As measured, undoped LiTaO3 (R3c) has a band gap of 4.7 eV. vdW-DF2 gives niobium incorporated on the lithium sublattice (Nb_Li) in ferroelectric LiTaO3 (space group #161) (1 out of 8) a calculated max. energy gap near E_F of 2.620 eV and a calculated HOMO-LUMO gap of 0.384 eV.
GGA-PBEsol gives the neutral nitrogen interstitial (N_i) in Ti5GeSi2 (space group #69) (cell size N_atoms = 32) (remark: doubtful: it relaxed to a cell whose proportions differ from the given one's by over 8%) an electronic density of states near the Fermi level (within about 0.4 eV) of 0.905 states/eV per atom.
r²SCAN predicts that magnesium incorporated on the silver sublattice (Mg_Ag) (next to 10 Ag and 2 Sn) in Ag5Sn (space group #155) (1 out of 20) (remark: doubtful) has a substitution energy of -0.5 eV.
As measured, undoped PtS2 (P-3m1) has a band gap of 0.95 eV (layer-type structure). TASK predicts that a neutral S-on-Pt antisite in PtS2 (space group Fd-3m) (24-atom cell) (remark: doubtful) has a calculated max. energy gap near E_F of 0.842 eV.